With PET-OMat-S (machine-learned potential), we obtain for monoclinic SnSi3CGe3 [Pm] (+2% (001) biaxial strain) a volume of 20.8 Å³/atom.